the rubidium lithium tungsten oxide RbLiWO4 (space group P63, no. 173) (on the lattice of RbLiCrO4) was studied in hybrid DFT (HSE06), where its elastic constant C33 equals 80.10 GPa, its elastic constant C44 equals 2.84 GPa, its Poisson's ratio (Voigt–Reuss–Hill average) equals 0.434, its polycrystalline longitudinal elastic wave velocity vl equals 3.275 km/s, its polycrystalline transverse sound velocity equals 1.115 km/s and its Debye temperature (elastic) equals 147.6 K.
Within DFT (PBEsol), the lanthanum oxide La3O (space group P6322, no. 182) is found to have an elastic constant C33 of 76.48 GPa, an elastic constant C44 of 20.31 GPa, a Poisson's ratio (Voigt–Reuss–Hill average) of 0.335, a polycrystalline longitudinal elastic wave velocity vl of 3.317 km/s, a polycrystalline transverse sound velocity of 1.653 km/s and a Debye temperature (elastic) of 185.8 K.
the Cu-Ag-In compound Cu2AgIn4 (space group R-3m, no. 166) was studied in DFT (r2SCAN), where its elastic constant C33 equals 123.7 GPa, its elastic constant C44 equals 31.75 GPa, its Poisson's ratio (Voigt–Reuss–Hill average) equals 0.334, its polycrystalline longitudinal elastic wave velocity vl equals 3.657 km/s, its polycrystalline transverse sound velocity equals 1.827 km/s and its Debye temperature (elastic) equals 222.1 K.
Within DFT (r2SCAN), Ag2MgBaAs2O8 (space group P-3, no. 147) is found to have an elastic constant C33 of 121.5 GPa, an elastic constant C44 of 34.08 GPa, a Poisson's ratio (Voigt–Reuss–Hill average) of 0.314, a polycrystalline longitudinal elastic wave velocity vl of 4.990 km/s, a polycrystalline transverse sound velocity of 2.601 km/s and a Debye temperature (elastic) of 363.4 K.
CuGePS (space group R3m) was studied in DFT (PBEsol), where its elastic constant C33 equals 178.2 GPa, its elastic constant C44 equals 39.94 GPa, its Poisson's ratio (Voigt–Reuss–Hill average) equals 0.299, its polycrystalline longitudinal elastic wave velocity vl equals 5.648 km/s, its polycrystalline transverse sound velocity equals 3.024 km/s and its Debye temperature (elastic) equals 380.6 K.
alpha-cadmium indium selenide was studied in DFT (PBEsol), where its elastic constant C33 equals 40.83 GPa, its elastic constant C44 equals 21.75 GPa, its Poisson's ratio (Voigt–Reuss–Hill average) equals 0.286, its polycrystalline longitudinal elastic wave velocity vl equals 3.140 km/s, its polycrystalline transverse sound velocity equals 1.720 km/s and its Debye temperature (elastic) equals 187.4 K.
Within DFT (PBEsol), the hafnium niobium gallium carbide HfNbGaC (space group P-6m2, no. 187) is found to have an elastic constant C33 of 275.6 GPa, an elastic constant C44 of 128.2 GPa, a Poisson's ratio (Voigt–Reuss–Hill average) of 0.242, a polycrystalline longitudinal elastic wave velocity vl of 5.687 km/s, a polycrystalline transverse sound velocity of 3.320 km/s and a Debye temperature (elastic) of 445.4 K.
Within GFN1-xTB (tight binding), AlB6As7 (space group R3, no. 146) is found to have an elastic constant C33 of 300.6 GPa, an elastic constant C44 of 88.95 GPa, a Poisson's ratio (Voigt–Reuss–Hill average) of 0.210, a theoretical Vickers hardness (Hv, empirical model) of 14.93 GPa, a polycrystalline longitudinal elastic wave velocity vl of 7.204 km/s and a polycrystalline transverse sound velocity of 4.366 km/s.
Within hybrid DFT (HSE06), the Hf-Pd-Ni compound Hf3PdNi2 (space group P4/mmm, no. 123) is found to have an elastic constant C33 of 253.4 GPa, an elastic constant C44 of 41.69 GPa, a Poisson's ratio (Voigt–Reuss–Hill average) of 0.355, a polycrystalline longitudinal elastic wave velocity vl of 4.223 km/s, a polycrystalline transverse sound velocity of 2.003 km/s and a Debye temperature (elastic) of 262.4 K.
Within DFT (PBEsol), BaRh3Pb2 (space group P6/mmm) is found to have an elastic constant C33 of 236.3 GPa, an elastic constant C44 of 59.63 GPa, a Poisson's ratio (Voigt–Reuss–Hill average) of 0.281, a polycrystalline longitudinal elastic wave velocity vl of 4.044 km/s, a polycrystalline transverse sound velocity of 2.233 km/s and a Debye temperature (elastic) of 265.8 K.
the Sc-Ir-Ag compound Sc3Ir2Ag3 (space group P-62m, no. 189) was studied in hybrid DFT (HSE06), where its elastic constant C33 equals 186.5 GPa, its elastic constant C44 equals 46.39 GPa, its Poisson's ratio (Voigt–Reuss–Hill average) equals 0.315, its polycrystalline longitudinal elastic wave velocity vl equals 4.253 km/s, its polycrystalline transverse sound velocity equals 2.212 km/s and its Debye temperature (elastic) equals 278.5 K.
MgBaPH (space group P4/nmm, no. 129) was studied in hybrid DFT (HSE06), where its elastic constant C33 equals 53.62 GPa, its elastic constant C44 equals 27.91 GPa, its Poisson's ratio (Voigt–Reuss–Hill average) equals 0.224, its polycrystalline longitudinal elastic wave velocity vl equals 4.683 km/s, its polycrystalline transverse sound velocity equals 2.794 km/s and its Debye temperature (elastic) equals 328.7 K.